According to HSE06, a Ge dangling bond (backed by two Si and one Ge) near the interface of SiO2 on relaxed Si0.5Ge0.5(001) (0.5 Å into the Si0.5Ge0.5 from interface 2, total charge -1, reaction: Ge-H + H in a bond of the channel → bare Ge + H2) (remark: one path at one site in one model; the bonds that change differ from those named; may include a change elsewhere in the stack; this method missed its lab check) has an Ea,fwd of 1.05 eV, an activation energy of the reverse reaction of 1.48 eV and a ΔE = E_final − E_initial of -0.43 eV.